First-principles data

cubic CdO2 (Pa-3) (-1.2% biaxial strain in the (110) plane) was studied in DFT-PBEsol, where its total (electronic + ionic) dielectric constant equals 10. Mg5S3SeTe (Imm2) (shear strain of +2.25% between the [100] and [010] directions) was studied in DFT (r2SCAN), where its total (electronic + ionic) dielectric constant equals 7.